Simulation summary

Compound & System & Functional & Remark & Peak total electron-impact ionization cross section [Å²] & Electron energy at the peak of the ionization cross section [eV] \\
\hline
gaseous Ga(acac)3 & name: tris(acetylacetonato)gallium & binary-encounter-Bethe (BEB) theory on Hartree-Fock orbitals with an ωB97M-V threshold & not checked against measurements & 44.5 & 83 \\